Computed values

Task: estimate the r2SCAN+rVV10 result for C$_\text{i}$ in Hf$_2$Te$_3$ [R$\bar{3}$].
Answer: interstitial carbon binding energy -1.42 eV, lattice volume expansion due to a single carbon interstitial 15.2 Å3 and C-induced change in net cell magnetic moment (one atom added) 0.00 μ_B

Task: estimate the PBEsol result for interstitial C in Zr2AlN [P63/mmc].
Answer: interstitial carbon binding energy -0.79 eV, lattice volume expansion due to a single carbon interstitial 4.4 Å3 and C-induced change in net cell magnetic moment (one atom added) 0.00 μ_B

Task: estimate the r2SCAN result for interstitial C in Ta4AlC3 [P63/mmc].
Answer: interstitial carbon binding energy -0.42 eV, lattice volume expansion due to a single carbon interstitial 3.6 Å3 and C-induced change in net cell magnetic moment (one atom added) 0.00 μ_B

Task: estimate the r2SCAN result for C$_\text{i}$ in HfZr$_5$N$_4$ [C2/m].
Answer: interstitial carbon binding energy 2.53 eV, lattice volume expansion due to a single carbon interstitial 1.8 Å3 and C-induced change in net cell magnetic moment (one atom added) 0.00 μ_B

Q: What does r2SCAN give for C$_\text{i}$ in Co$_{10}$GaB$_3$ [Fm$\bar{3}$m] (remark: with one B atom pushed out of its site, with the framework broken)?
A: The interstitial carbon binding energy is -1.47 eV.

Q: What does r2SCAN+rVV10 give for C$_\text{i}$ in hexagonal CdTe (remark: with the framework broken)?
A: The interstitial carbon binding energy is -4.96 eV.

Task: estimate the r2SCAN result for C$_\text{i}$ in HfTi$_3$N$_4$ [Pm$\bar{3}$m] (remark: with one N atom pushed out of its site).
Answer: interstitial carbon binding energy -4.07 eV and lattice volume expansion due to a single carbon interstitial 10.6 Å3

Task: estimate the r2SCAN result for C$_\text{i}$ in 3R-YCuO$_2$ (remark: with one O atom pushed out of its site).
Answer: interstitial carbon binding energy -4.46 eV and lattice volume expansion due to a single carbon interstitial 3.3 Å3

Q: What does r2SCAN give for interstitial C in TiTa2C2 [C2/c]?
A: The interstitial carbon binding energy is 2.06 eV, the lattice volume expansion due to a single carbon interstitial is 1.9 Å3 and the C-induced change in net cell magnetic moment (one atom added) is 0.00 μ_B.

Q: What does r2SCAN give for interstitial C in ErNi2B [P6222] (remark: 4f moments left out)?
A: The interstitial carbon binding energy is -1.01 eV, the lattice volume expansion due to a single carbon interstitial is 6.9 Å3 and the C-induced change in net cell magnetic moment (one atom added) is 0.00 μ_B.

Task: estimate the r2SCAN result for C$_\text{i}$ in Hf$_4$Co$_2$Cd$_5$ [P2/m].
Answer: interstitial carbon binding energy -0.12 eV, lattice volume expansion due to a single carbon interstitial 8.5 Å3 and C-induced change in net cell magnetic moment (one atom added) 0.00 μ_B

Q: What does r2SCAN give for C$_\text{i}$ in Sc$_2$CuGa$_8$ [P4/mmm]?
A: The interstitial carbon binding energy is -1.96 eV, the lattice volume expansion due to a single carbon interstitial is 12.9 Å3 and the C-induced change in net cell magnetic moment (one atom added) is 0.00 μ_B.